C1 Hf1 Ti1 W1 [P-6m2] was studied in PW91, where its calculated electronic band gap equals 0.0 eV.
Within LAK, RuZrTiN3 [P3m1] is found to have a calculated electronic band gap of 0.0 eV.